DFT results

YbGa4 in C2/m by r²SCAN -> L* value 81, CIELAB a* 0.00, colour coordinate b* -2, C* 2
monoclinic FeSn(PO4)2 in No. 11 by r2SCAN+U -> first-neighbor distance r(P–O) 1.50 Å, first-neighbor distance r(Fe–O) 1.98 Å, first-neighbor distance r(Sn–O) 1.99 Å